Simulation summary

Sn2SiC3 [#44]; RPA@r2SCAN; formation energy referenced to the F-43m phases of SiC and SnC 55.02 meV per atom